Computed values

With DD-r²SCAN, we obtain for the (Al_Ge + P_Ge) complex in quartz-type GeO₂ (in its lowest form at each charge) (remark: the supercell may bias an open shell's anisotropy; not checked against measurements) a formation energy shift per percent of tensile biaxial (001) strain, q = +1, at EF = EV of 19 meV/%, a lowest slope of formation energy vs. tensile strain among defect orientations, uniaxial stress along [100], charge +1, Fermi level at the valence band maximum of -7 meV/% and a max ∂E_form/∂ε for [100] uniaxial stress, tension positive, maximum taken over orientations, charge state q = +1, εF = VBM of 23 meV/%. Calculations on the (C_Si + N_O) complex in quartz (SiO₂) in P3₂21 (in its lowest form at each charge) with DD-r²SCAN (remark: the supercell may bias an open shell's anisotropy; not checked against measurements) yield a slope of the defect formation energy versus biaxial strain in the (001) plane (tensile positive) for charge state 0 of 101 meV/%, a lowest slope of formation energy vs. tensile strain among defect orientations, uniaxial stress along [100], charge 0 of 9 meV/% and a highest slope of formation energy vs. tensile strain among defect orientations, uniaxial stress along [100], charge 0 of 70 meV/%. Calculations on the Nb_Hf defect in monoclinic HfO₂ (in its lowest form at each charge) with HSE06 (remark: the supercell may bias an open shell's anisotropy; not checked against measurements) yield a slope of the defect formation energy versus biaxial strain in the (001) plane (tensile positive) for charge state 0 of 40 meV/% and a strain derivative of the defect formation energy under uniaxial tension along [100], charge state 0 of 10 meV/%. Calculations on the (Zn_In + Zr_In) complex in bixbyite In₂O₃ in Ia3̄ (in its lowest form at each charge) with DD-r²SCAN (remark: the pair may not be bound; the supercell may bias an open shell's anisotropy; not checked against measurements) yield a minimum dE_f/dε over defect orientations for biaxial tensile strain in the (001) plane, q = +2, EF at the VBM of -24 meV/%, a max. slope of formation energy vs. (001) biaxial tensile strain across orientational variants of the defect, q = +2, EF = VBM of 57 meV/%, a lowest slope of formation energy vs. tensile strain among defect orientations, uniaxial stress along [110], charge +2, Fermi level at the valence band maximum of -10 meV/% and a max ∂E_form/∂ε for [110] uniaxial stress, tension positive, maximum taken over orientations, charge state q = +2, εF = VBM of 31 meV/%.